With r²SCAN+rVV10, we obtain for the band of the symmetric C-H stretch of CH3 bonded to C (2 modes per cell) at the reacting site after the step Ru(dmbd)(CO)3 → Ru(dmbd)(CO)2* + CO* (dmbd = 2,3-dimethylbutadiene) on clean (111) surface of aluminum (slab model with a cell area of 1.1 nm²) (remark: such values missed their lab check in r2SCAN+rVV10; the product may have lower forms) a harmonic wavenumber of the band's lowest mode of 2994 cm-1 and a harmonic wavenumber of the band's highest mode of 3010 cm-1.
With r²SCAN+rVV10, we obtain for the band of the antisymmetric deformation of CH3 bonded to N (mixed with the umbrella of CH3 bonded to N; 4 modes per cell) at the reacting site after the step SiMe3(NMe2) → SiMe3* + NMe2* on W(110) with a (2×1) half-layer of O in threefold hollows (slab model with a cell area of 1.1 nm²) (remark: such values missed their lab check in r2SCAN+rVV10; the product may have lower forms) a harmonic wavenumber of the band's lowest mode of 1439 cm-1 and a harmonic wavenumber of the band's highest mode of 1486 cm-1.
With r²SCAN+rVV10, we obtain for the band of the Si-O stretch of OH bonded to Si (mixed with the bend of OH bonded to Si; motion of the slab's own bonds; 6 modes per cell) at the reacting site before the step O-H* + SiMe3(OEt) → O-SiMe2(OEt)* + CH4 on low-cristobalite SiO₂(101) (single-silanol coverage: 4.9 nm⁻²) (slab model with a cell area of 1.6 nm²) (remark: such values missed their lab check in r2SCAN+rVV10) a harmonic wavenumber of the band's lowest mode of 890 cm-1, a harmonic wavenumber of the band's highest mode of 956 cm-1, a harmonic wavenumber (as seen by a field normal to the surface) of 921 cm-1 and a harmonic wavenumber (as seen by a field parallel to the surface) of 913 cm-1.
With r²SCAN+rVV10, we obtain for the band of the skeletal bend at CH bonded to two C and Ru (mixed with the antisymmetric Ru-C stretch of CH bonded to two C and Ru; the 3rd highest in wavenumber of 3 such; 2 modes per cell) at the reacting site after the step Ru(EtCp)2 → C14H17Ru* + H* (Ru(EtCp)2 dissociates at a C-H bond of an ethyl's CH3) on iridium(111) carrying a quarter monolayer of oxygen in fcc hollows, (2×2) (slab model with a cell area of 1.0 nm²) (remark: such values missed their lab check in r2SCAN+rVV10; the product may have lower forms) a harmonic wavenumber of the band's lowest mode of 587 cm-1 and a harmonic wavenumber of the band's highest mode of 606 cm-1.
With r²SCAN+rVV10, we obtain for the band of the bend of OH bonded to two Al (the 3rd highest in wavenumber of 3 such; 2 modes per cell) at the reacting site after the step Ru(dmbd)(CO)3 → Ru(dmbd)(CO)2* + CO (dmbd = 2,3-dimethylbutadiene) on surface-hydroxylated α-Al₂O₃(0001) with bridge-bonded OH at an areal density of 15.3 nm⁻² (slab model with a cell area of 1.4 nm²) (remark: such values missed their lab check in r2SCAN+rVV10; the product may have lower forms; less sure, as it couples to atoms that were held) a harmonic wavenumber of the band's lowest mode of 768 cm-1 and a harmonic wavenumber of the band's highest mode of 783 cm-1.